DFT results

[r²SCAN+SOC] Zr2Mo3Si4 in P21/c, neutral Mo-on-Zr antisite, 36-atom cell, from the pure elements (remark: doubtful: it includes the strain energy of another functional's geometry): E_f = 2.48 eV
[DFT (PBEsol)] La6NbO12 in R-3, (11-20) surface, 10.2 Å film: work function = 4.05 eV